Simulation summary

r2SCAN gives NiPaC2 in P4/nmm a lead of parallel spins over the best other order of -7 meV per magnetic atom.
r2SCAN+U predicts that KNiO2 in C2/m (remark: the magnetic order is undecided) has a lead of parallel spins over the best other order of 0.0 meV per magnetic atom.